Simulation summary

According to r2SCAN, a neutral V_Ir center (site 2 of 3) in La₂Ir₄SbAs₃ (space group P4̄m2, no. 115) (supercell of 30 atoms) has a mean radial shift ⟨Δr⟩ of the defect's first neighbours (negative if inward) of -0.067 Å and a largest displacement magnitude among host-lattice atoms of 0.139 Å.

At the r2SCAN+SOC level, the Sn₄BiTe₅(1 1 0) surface (space group I4/m, no. 87) (21.1 Å thick film) (remark: doubtful: it includes the strain energy of another functional's geometry) shows a surface energy per unit area of 0.24 J m-2.

According to r2SCAN, Zr₆Al₂GaN₃ (space group C2/m, no. 12) has a transverse wave speed cT in a polycrystalline solid of 3.742 km s⁻¹ and a θD from elastic constants of 488.3 K.

At the r2SCAN+rVV10 level, CaIrAu (space group Imma) shows a theoretical band-gap energy of 0.00 eV.

According to optPBE-vdW, the SrNi₂Ga₂(0 0 1) surface (space group Fddd, no. 70) (9.4 Å thick film) has a work function Φ of 3.80 eV.

According to r2SCAN, a neutral Fᵢ center in KLiRhF₆ (space group P312, no. 149) (supercell of 27 atoms) has a cell spin magnetic moment of 4 μ_B and a maximum local spin moment of 0.804 μ_B.

According to PET-MAD-S 1.6 (machine-learned potential), Cd₆Zn₃HgSe₂Te₈ (space group Pm, no. 6) has a volume per atom of 31.9 Å^3/atom.

According to r2SCAN, the AuAg₈(1 1 0) surface (space group I4/mmm, no. 139) (18.2 Å thick film) has a work function Φ of 4.24 eV.

According to r2SCAN, the bismuth dioxide(1 1 0) surface (space group C2/c, no. 15) (5.9 Å thick film) has a nearest-neighbor distance averaged over all atoms of 2.108 Å, a height difference between the highest and lowest nuclei in the film of 5.292 Å and a shortest interatomic distance of 2.063 Å.

At the r2SCAN+rVV10 level, the Y₂MnGa₃(101̄0) surface (space group P6₃/mmc, no. 194) (4.8 Å thick film) (remark: doubtful: it includes the strain energy of another functional's geometry) shows a surface energy per unit area of 1.26 J m-2.

At the PBEsol level, a neutral Cu_Ni center in NiCu₅ (space group Amm2, no. 38) (supercell of 36 atoms) shows a DOS within ~0.4 eV of EF of 0.476 states/eV per atom.

At the r2SCAN level, an Ag_Au center in Y₂AuZn (space group P4/mmm, no. 123) (1 in every 8 substituted) shows a cell length a of 3.595 Å, a unit-cell parameter c of 7.059 Å, a mean dopant–neighbour distance over the 8 closest atoms of 3.127 Å and a volumetric strain based on volume per atom of 0.189 %.

According to HISS, the In₅NP₄(112̄0) surface (space group R3m, no. 160) (6.1 Å thick film) has a theoretical band-gap energy of 1.82 eV.

At the r2SCAN+SOC level, a neutral C interstitial in La3YGa4 (space group P4/mmm) (32-atom cell) shows a DOS within ~0.4 eV of EF of 0.557 states/eV per atom.

According to vdW-DF-cx, YScAl₂ (space group P4/mmm, no. 123) has a volume per atom of 21.0 Å^3/atom.

At the CAM-B3LYP level, Mg substituting for Au in LaAuO3 (space group P21/m) (1 in 6) shows a theoretical maximum bandgap in the neighbourhood of the Fermi energy of 3.495 eV, a theoretical energy separation between the highest filled and lowest empty states of 2.175 eV, a cell spin magnetic moment of 1 μ_B and a maximum local spin moment of 0.316 μ_B.

At the BLYP level, LaFeIrSi₂ (space group I4̄m2, no. 119) (remark: doubtful: it includes the strain energy of another functional's geometry) shows a formation energy per atom of -0.67 eV per atom.

At the SOGGA level, Pd₂Co₂Ni₂SiGe₂ (space group Pm, no. 6) shows a formation energy per atom of -0.43 eV per atom.

At the vdW-DF3-opt1 level, a neutral V_Ge center (site 7 of 7) in SnGe₅ (space group Pmm2, no. 25) (Sn-rich case, periodic cell with 24 atoms) (remark: doubtful: it includes the strain energy of another functional's geometry) shows a formation energy E_f of 1.95 eV.

At the r2SCAN+rVV10 level, a neutral V_Ni center in ZrNbNi₂Ge₄ (space group P4mm, no. 99) (supercell of 32 atoms) shows a DOS within ~0.4 eV of EF of 0.477 states/eV per atom, a spin polarization around the Fermi energy of -8.11 %, a cell spin magnetic moment of 2.956 μ_B and a maximum local spin moment of 0.525 μ_B.

At the r2SCAN level, SrZnRhSn₂ (space group P4/nmm, no. 129) shows a cell length a of 4.612 Å, a unit-cell parameter c of 10.96 Å, a D_calc of 7.031 g/cc, a nearest-neighbor distance averaged over all atoms of 2.822 Å and a shortest interatomic distance of 2.606 Å.

According to HSE12s, the YSc₂ZrSb₂(1 0 0) surface (space group I4mm, no. 107) (8.3 Å thick film) has a work function Φ of 3.44 eV.

According to r2SCAN, ZnCd₂HgTe₄ (space group P4̄2m, no. 111) has an orientationally averaged effective hole mass (harmonic average) of 0.163 m_e and an excess enthalpy over a mechanical mixture of P4̄3m ZnHg₃Te₄ and P4̄3m ZnCd₃Te₄ of 1.532 meV per atom.

At the LDA level, Bi2CN17 (space group P1) (far pair) (remark: doubtful: it includes the strain energy of another functional's geometry) shows a defect–defect interaction energy (negative if attractive) of -0.020 eV.

According to SCAN0, Ba₂CaAlGaP₄ (space group Cm, no. 8) (remark: doubtful: it includes the strain energy of another functional's geometry) has an excess enthalpy over a mechanical mixture of C2/m Ba₂CaAl₂P₄ and C2/m Ba₂CaGa₂P₄ of 0.491 meV per atom.

At the HSE12 level, the (100) surface of MnCo4Ni4 (space group I4/mmm) (7.4 Å film) shows a theoretical band-gap energy of 0.00 eV.

At the LDA level, a neutral V_In center (next to 2 As and 2 P) in In₄NP₂As (space group Pmm2, no. 25) (supercell of 32 atoms) shows a DOS within ~0.4 eV of EF of 0.276 states/eV per atom.

At the HLE17 level, a free-standing 2D crystal of InClBr₂ (space group C2, no. 5) (number of layers: 3) shows an electron affinity of 5.71 eV.

At the SevenNet-0 (machine-learned potential) level, La₂Pd₆B (space group R3̄m, no. 166) (remark: doubtful: it relaxed to a cell whose proportions differ from the given one's by over 8%) shows a B0 of 134 GPa.

At the r2SCAN level, MgSn₄Se₅ (space group C2/m, no. 12) shows a formation energy per atom of -0.59 eV per atom.

At the PET-OMAD-S (machine-learned potential) level, the (10-10) surface of YAuIn (space group P-62m) (19.8 Å film) shows a surface energy per unit area of 1.27 J m-2.

According to PBEsol, the (100) surface of LaTeSe2O (space group P4/nmm) (6.2 Å film) has a DOS within ~0.2 eV of EF of 0.406 states/eV per atom.